Computed values

r²SCAN+rVV10 predicts that Au₃Na₂RbAs₂ (R3̄m) has a mean phonon frequency ⟨ω⟩ for Rb atoms of 79 cm^-1, a mean phonon frequency ⟨ω⟩ for Na atoms of 119 cm^-1, a mean phonon frequency ⟨ω⟩ for Au atoms of 77 cm^-1 and a mean phonon frequency ⟨ω⟩ for As atoms of 152 cm^-1.

r2SCAN gives alpha-BaZn2As2 (Pnma) (at 300 K) an ω at 50% κph accumulation (100 nm grains) of 51 cm^-1 and an ω at 90% κph accumulation (100 nm grains) of 122 cm^-1.